We ran LAK on r2SCAN geometries on a Zn atom (bonded to 4 O; to 5 O without the defect; 2.23 Å from the defect) at interstitial H (charge +1; as a hydroxyl; nearest metals Zn at 2.2 Å, In at 2.5 Å, In at 2.7 Å, Zn at 2.8 Å and Zn at 2.9 Å) in amorphous In-Zn oxide (In:Zn = 1:2) (remark: such values missed their lab check; a learned potential made the glass) and found that its quadrupole coupling C_Q of ⁶⁷Zn is -24.9 MHz.

We ran r2SCAN meta-GGA on a Zn atom (bonded to 5 O; to 4 O without the defect; 2.75 Å from the defect) at interstitial H (charge -1; as a hydroxyl; nearest metals Zn at 2.6 Å, Zn at 2.6 Å, Zn at 2.6 Å, Ga at 2.7 Å and Zn at 2.7 Å) in a-In–Ga–Zn–O with cation ratio In:Ga:Zn = 1:3:6 (remark: such values missed their lab check; a learned potential made the glass; metals trap two of the electrons, and in HSE06 such forms are almost never as stable as charge +1; includes a lasting rearrangement of the glass) and found that its quadrupole coupling C_Q of ⁶⁷Zn is 20.9 MHz and its field-gradient asymmetry η is 0.59.